According to isotropic Eliashberg theory in r²SCAN, cubic Al₅Be₃B₄ (space group P-43m) (spin-orbit: if heavy) has a r2SCAN superconducting transition temperature from isotropic Eliashberg theory including any spin-orbit correction of 0.1 K. At the DD-r²SCANH with spin-orbit coupling level, orthorhombic MoMgTeO₆ (space group P2₁2₁2) shows a DD-r²SCANH Eg(min. direct) − Eg(fundamental) of 0.10 eV. According to a calculation of effective masses (r²SCAN on HSE06's structure, without spin-orbit coupling), monoclinic Zn₅Se₃Cl₄ (space group C2/m) has an electron DOS mass of 0.30 m₀, a hole density-of-states effective mass of 2.41 m₀, a direction-averaged hole mass of 0.81 m₀, a minimum interband spacing to the next-higher band over near-edge electron states of 0.24 eV, a lightest principal electron mass of 0.26 m₀ and a largest principal value of the conduction-band effective mass tensor of 0.41 m₀. According to r²SCAN+rVV10, the (100) surface of Pd2P3S (space group C2/c) has an E_surf of 0.25 J/m^2. According to MPB, on r²SCAN with the gap of HSE06, orthorhombic Al₂BeSiS₆ (space group Cmc2₁) has a minimum wavelength for anomalous GVD in a waveguide of 676 nm. At the r²SCAN+U level, CoTaO4 (space group I41md) (no spin) shows a volume per atom of 10.3 Å^3/atom. At the r2SCAN meta-GGA level, monoclinic ReAgBa₂N₄ (space group P2₁/m) shows a crystallographic density Dx of 7.11 g cm⁻³, a decomposition energy (negative if stable) of 12 meV/atom and a crystal binding energy relative to isolated atoms of 4.87 eV per atom. At the GGA-PBEsol level, rhombohedral Al₃PtLi₂O₆ (space group R-3m) (wavelength: 633, thickness: 10) shows a b* (yellowness/blueness) of -4, a CIELAB chroma C*ab of 5, a solar absorptance αs (flat surface) of 70 %, a visible light transmittance of a film 10 nm thick of 79 %, a photon-energy span of the hyperbolic band of 1.06 eV and a reflectivity difference ΔR between polarisations at λ = 633 nm of 1 points. At the r²SCAN+U level, rhombohedral NiZnO₂ (space group R-3m) shows a volume per atom of 9.4 Å^3/atom. At the r2SCAN meta-GGA level, tetragonal Zr₂Si (space group I4/mcm) shows a crystallographic density Dx of 6.01 g cm⁻³, a decomposition energy (negative if stable) of -46 meV/atom, a crystal binding energy relative to isolated atoms of 6.17 eV per atom and a density of states at the Fermi level of 0.44 per eV per atom. Measurements on Zr2Si (I4/mcm) find a density of 5.99 g/cm³. According to GGA-PBEsol, Pt3Ge2 (space group C2/m) has an incompressibility of 177 GPa. According to perturbation theory (r²SCAN), CaCl2-type PtO₂ (temperature: 600, bands: hse06, carriers: electrons, doping: 21) has an electronic contribution to the dielectric constant as entered in AMSET of 13.7.